First-principles data

Q: What does r2SCAN+D3(BJ) give for Al2PSbO8 (Cmmm)?
A: The cell volume per atom is 9 Å³ per atom.

Task: estimate the GGA-PBEsol result for Bi2Sb4O8Se (P-1) (at the lattice parameters of Bi2Sb4O8S) (remark: without LO-TO splitting).
Answer: maximum zone-center phonon frequency (no LO-TO splitting) 653 cm-1

Task: estimate the HSE06+D3(BJ) result for TiSn2S3Se3 (P3m1).
Answer: ΔEf -0.8 eV/atom

Task: estimate the SCAN+rVV10 result for GeC (R-3m) (-1.5% biaxial strain in the (0001) plane).
Answer: cell volume per atom 12 Å³ per atom

Task: estimate the OFR2 result for Sc2RuCo (P4/mmm).
Answer: ΔEf -0.4 eV/atom

Task: estimate the HSE06 hybrid DFT result for Sn2GeSi2 (R-3m) ((0001) biaxial strain, ε = -0.8%).
Answer: E(ε) − E(0) 1.602 meV atom⁻¹ and average in-plane stress (σxx + σyy)/2 (tensile > 0) -1.169 GPa

Q: What does r2SCAN+D3(BJ) give for Sb4Se4TeS (P2/m) (-1.5% biaxial strain in the (001) plane)?
A: The cell volume per atom is 27 Å³ per atom.

Task: estimate the PET-OMat-S (machine-learned potential) result for FeSi2 (P4/mmm) (-1% axial strain in the [001] direction).
Answer: frequency of the lowest Γ-point optical mode (negative values denote imaginary frequencies) 216.8 cm-1

Q: What does GGA-PBEsol give for LuScAu2O6 (P2/m) (+4.5% biaxial strain in the (100) plane)?
A: The frequency of the lowest Γ-point optical mode (negative values denote imaginary frequencies) is -44.92 cm-1.

Task: estimate the v2-sregTM result for LaZrSi3 (P6_3/mmc) (at the lattice parameters of LaTaSi3).
Answer: density of states N(E) averaged over approximately EF ± 0.2 eV 0.244 states/eV per atom

Task: estimate the TM result for ZrNbRu2 (Fm-3m).
Answer: ΔEf -0.4 eV/atom

Q: What does rev-vdW-DF2 give for W3VCN (Imm2) ((010) biaxial strain, ε = -3%)?
A: The calculated bandgap energy is 0.0 eV.